Simulation summary

* Al₃P₂As in No. 156, under biaxial strain of +0.8% in the (0001) plane: GW (G0W0@PBE) calculated band gap 2.04 eV
* TaWCN in No. 8, uniaxially strained by +4.5% along [010]: SevenNet-0 (machine-learned potential) elastic strain energy 22.28 meV atom⁻¹, uniaxial stress σ (positive in tension) 14.21 GPa
* CuBiO2 in P4mm: HSE06 calculated band gap 0.00 eV
* Sn₃PbS₂Se₂, nanosheet: PBE0@PBE calculated minimum vertical band gap 2.318 eV